DFT results

## GaAs grown in a hydrogen ambient (10^−1 bar, 1000 °C, anion share 0.75) with Be at a doping level of 10^20.55 cm⁻³ and given a post-growth anneal at 550 °C
VASP (PBEsol with hybrid band edges) results
log10 of the hole concentration in cm⁻³: 20.34
acceptor ionisation energy: 0.0202 eV
chemical-potential supersaturation: 0.0154 eV

## 4H polytype of SiC containing 10^20.45 Al dopant atoms/cm³ after growth at 2030 °C in a 10^0 bar hydrogen ambient with anion share 1
Our DFT code (r2SCAN) results
remark: hydrogen from H2 or its compound with the anion, whichever gives it the lower chemical potential
log10 of the hole concentration in cm⁻³: 20.45
acceptor ionisation energy: 0.160 eV
solid solubility as log10(atoms/cm³): 20.50
chemical-potential supersaturation: -0.0476 eV

## GaP:Zn (N_Zn = 10^16.72 cm⁻³, T_growth = 850 °C, anion share = 0.48)
VASP (PBEsol with hybrid band edges) results
log10 of the hole concentration in cm⁻³: 16.70
solid solubility as log10(atoms/cm³): 19.75
chemical-potential supersaturation: -1.15 eV

## CuInSe₂ (dopant: Zn, doping density: 10^18.5/cm³, growth: 550 °C at anion share 1 and Cu share 1)
VASP (PBEsol) results
log10 of the hole concentration in cm⁻³: 20.83
acceptor ionisation energy: 0.0386 eV
chemical-potential supersaturation: -0.498 eV

## SnSe, doped with 10^18.35 cm⁻³ Na, grown at 300 °C with anion share 0.3
VASP (PBEsol with hybrid band edges) results
log10 of the hole concentration in cm⁻³: 18.35
acceptor ionisation energy: 0.00163 eV
log₁₀ of the concentration of compensating charges in cm⁻³: 15.09
chemical-potential supersaturation: -0.127 eV

## GaAs:Zn (N_Zn = 10^18.24 cm⁻³, T_growth = 420 °C, anion share = 0.53)
Our DFT code (r2SCAN) results
log10 of the hole concentration in cm⁻³: 18.22
chemical-potential supersaturation: -0.552 eV

## crystal of silicon grown at 900 °C with gallium impurities at a density of 10^20 cm⁻³
HSE (25% exact exchange in Si, 33% in Ge) defect energies with mass action results
log10 of the hole concentration in cm⁻³: 20.00
log₁₀ of the concentration of compensating charges in cm⁻³: 14.61
chemical-potential supersaturation: 0.242 eV

## B-doped diamond (C) with N_B = 10^19.5 cm⁻³ and T_growth = 1700 °C
VASP (PBEsol with hybrid band edges) results
log10 of the hole concentration in cm⁻³: 17.32
chemical-potential supersaturation: -0.178 eV

## SnO, doped with 10^19.55 cm⁻³ Na, grown at 550 °C with anion share 1
VASP (PBEsol) results
log10 of the hole concentration in cm⁻³: 19.59
log₁₀ of the concentration of compensating charges in cm⁻³: 13.97
solid solubility as log10(atoms/cm³): 19.27
chemical-potential supersaturation: 0.0663 eV

## ZnTe grown at 700 °C with anion share 1, incorporating 20% MgTe and 10^15.8 lithium atoms per cm³
VASP (PBEsol with hybrid band edges) results
log10 of the hole concentration in cm⁻³: 16.09
log₁₀ of the concentration of compensating charges in cm⁻³: 13.9
chemical-potential supersaturation: -0.952 eV

## c-BN:Be ([Be] = 10^18.95 cm⁻³, growth temperature 1700 °C, anion share 1)
Our DFT code (r2SCAN) results
log10 of the hole concentration in cm⁻³: 18.27
solid solubility as log10(atoms/cm³): 19.79
chemical-potential supersaturation: -0.662 eV

## CdTe:Li (N_Li = 10^20.5 cm⁻³, T_growth = 1000 °C, anion share = 1)
HSE (33% exact exchange) defect energies in mass action results
log10 of the hole concentration in cm⁻³: 19.24
solid solubility as log10(atoms/cm³): 21.22
chemical-potential supersaturation: -0.118 eV

## GaSe:Cd (N_Cd = 10^16.6 cm⁻³, T_growth = 740 °C, anion share = 1)
VASP (PBEsol) results
log10 of the hole concentration in cm⁻³: 16.48
log₁₀ of the concentration of compensating charges in cm⁻³: 15.91
chemical-potential supersaturation: -0.276 eV

## CuI:O (N_O = 10^16.5 cm⁻³, T_growth = 340 °C, anion share = 0.75)
VASP (PBEsol with hybrid band edges) results
log10 of the hole concentration in cm⁻³: 19.11
acceptor ionisation energy: 0.391 eV
log₁₀ of the concentration of compensating charges in cm⁻³: 18.06
solid solubility as log10(atoms/cm³): 19.60
chemical-potential supersaturation: -0.511 eV

## crystal of germanium grown at 900 °C with aluminum impurities at a density of 10^19.8 cm⁻³
VASP (PBEsol with hybrid band edges) results
log10 of the hole concentration in cm⁻³: 19.80
log₁₀ of the concentration of compensating charges in cm⁻³: 12.51
solid solubility as log10(atoms/cm³): 20.46
chemical-potential supersaturation: -0.400 eV

## solid solution of 30% CuBr in CuI, doped to 10^15.1 cm⁻³ with Li and to 10^15 cm⁻³ with Cd (growth at 285 °C, anion share 1)
VASP (PBEsol with hybrid band edges) results
log10 of the hole concentration in cm⁻³: 18.84
acceptor ionisation energy: 0.176 eV
log₁₀ of the concentration of compensating charges in cm⁻³: 17.87